Ba2Ga3Sr2 (#12) / r²SCAN / interband ε2 (0.5 eV): 45 / interband ε2 (0.75 eV): 36 / interband ε2 (1 eV): 27 / interband ε2 (1.25 eV): 22 / interband ε2 (1.5 eV): 19 / interband ε2 (2 eV): 12